With r2SCAN+SOC, we obtain for rhombohedral lithium antimonate (LiSbO₃) (R3̄c, no. 167) an electron effective mass of 0.50 m_0.
With MGGAC, we obtain for monoclinic C₇H₇NO₂S₄ (P2₁/c, no. 14) (P = 1 GPa) an electron effective mass of 3.07 m_0.
With r2SCAN+D3(BJ), we obtain for SnBr4 (C2/c) (at 8 GPa) an electron effective mass of 0.43 m_0.
With revTPSS, we obtain for tetragonal ordered K₀.₅Li₀.₅Sn₂Cl₅ (I422, no. 97) (P = 3 GPa) an electron effective mass of 0.55 m_0.
Calculations on chalcopyrite cadmium tin phosphide (I4̄2d, no. 122) ((100) plane strained biaxially by -1%) with r2SCAN yield an electron effective mass of 0.07 m_0. When unstrained CdSnP2 (chalcopyrite, I-42d) is measured, the electron mass is 0.036 m_e (300 K).
With LDA, we obtain for 6H-silicon carbide (P6₃mc, no. 186) an electron effective mass of 0.51 m_0. As measured, SiC (P63mc) has an electron mass of 0.69 m_e (6H).
Calculations on tetragonal Cd₂Be₃Te₅ (I4̄m2, no. 119) with MS0 yield an electron effective mass of 0.70 m_0.
Calculations on monoclinic AlGaO₃ (C2/c, no. 15) (constrained to the ScGaO₃ lattice) with PBEsol yield an electron effective mass of 0.24 m_0.
Calculations on LiH3NI (P21) with r2SCAN+D3(BJ) yield an electron effective mass of 0.39 m_0.
With r2SCAN, we obtain for tetragonal barium chromate (BaCrO₄) (I4₁/a, no. 88) an electron effective mass of 3.62 m_0.
Calculations on orthorhombic Pb₃CdSSe₃ (Imm2, no. 44) with r2SCAN+rVV10 yield an electron effective mass of 0.42 m_0.
Calculations on AuBGeS4 (I-4) with MS0 (remark: doubtful) yield an electron effective mass of 0.27 m_0.
Calculations on monoclinic Mg₃Cd₂HgTe₆ (Cm, no. 8) (uniaxial [100] strain of +3%) with PBEsol yield an electron effective mass of 0.10 m_0.
Calculations on monoclinic SnPtS₃Se (Pm, no. 6) with HLE16 yield an electron effective mass of 0.72 m_0.
With PBEsol, we obtain for SrMg2P2O8 (R-3) (on the lattice of SrMg2As2O8) an electron effective mass of 0.42 m_0.
Calculations on wurtzite zinc(II) selenide (uniaxial [112̄0] strain of +3%) with r2SCAN yield an electron effective mass of 0.13 m_0. In the lab, unstrained ZnSe (cubic, F-43m) shows an electron mass of 0.16 m_e.
Calculations on rhombohedral Ag₃AsSe₃ (R3c, no. 161) with PBEsol yield an electron effective mass of 0.38 m_0.
Calculations on C2H6Zn (P21/c) with r2SCAN+D3(BJ) yield an electron effective mass of 0.76 m_0.
Calculations on rhombohedral Fe₂BiNbO₆ (R3, no. 146) with PBEsol+U+SOC yield an electron effective mass of 1.45 m_0.
With mBJ, we obtain for cubic tricalcium tungstate (Ca₃WO₆) (Fm3̄m, no. 225) (remark: doubtful) an electron effective mass of 1.17 m_0.
Calculations on monoclinic SrCa₂Te₃ (C2/c, no. 15) with r2SCAN (remark: doubtful) yield an electron effective mass of 0.36 m_0.
Calculations on monoclinic ordered Pb₃Zn₂SeTe₀.₅S₃.₅ (Pm, no. 6) with r2SCAN (remark: doubtful) yield an electron effective mass of 0.47 m_0.
With HISS, we obtain for La3CuZrS7 (P63) (+2.4% biaxial strain in the (10-10) plane) an electron effective mass of 0.86 m_0.
With HSE06, we obtain for rhombohedral perovskite BiAlO₃ (biaxially strained by +2% in the (101̄0) plane, cell otherwise fixed) an electron effective mass of 0.36 m_0.
With WC, we obtain for CdMgS2 (I-42d) (on the lattice of PbMgS2) an electron effective mass of 0.18 m_0.
Calculations on tetragonal RbKTiCl₆ (I4̄, no. 82) with HSE06 (remark: doubtful) yield an electron effective mass of 2.60 m_0.
Calculations on trigonal CsAgGeF₆ (P312, no. 149) with HSE06 yield an electron effective mass of 0.62 m_0.
Calculations on HfSn2PtS8 (P3m1) with rev-vdW-DF2 yield an electron effective mass of 0.59 m_0.
With r2SCAN, we obtain for monoclinic lead zirconium oxide (PbZrO₃) (P2₁/m, no. 11) (uniaxial ε_[010] = +2.4%, ε⊥ = 0) (remark: doubtful) an electron effective mass of 0.63 m_0.
Calculations on SrTeWO6 (P3) (on the lattice of BaTeWO6) with MS2 yield an electron effective mass of 1.79 m_0.
With TASK, we obtain for triclinic MgAg₂SiTe₃S (P1, no. 1) an electron effective mass of 0.41 m_0.
Calculations on WCl6 (R-3) (+6.75% shear strain between [1-100] and [11-20]) with HSE06+D3 (remark: doubtful) yield an electron effective mass of 1.36 m_0.